DFT results

A neutral P vacancy defect in AlInPAs in I212121 (cell size N_atoms = 32) was studied in r2SCAN+D3(BJ)-ATM (remark: doubtful: the moment doesn't fit the electron count, so bands are partly filled on this k-mesh), where its total spin moment m_s of the cell equals 0.778 Bohr magnetons and its largest single-site spin moment (m_max) equals 0.066 Bohr magnetons.

Within mBJ, a Cu atom occupying an Al lattice site (6-fold site) in sillimanite (Al2SiO5) (1-in-8 replacement) is found to have a total spin moment m_s of the cell of 2 Bohr magnetons and a largest single-site spin moment (m_max) of 1.178 Bohr magnetons.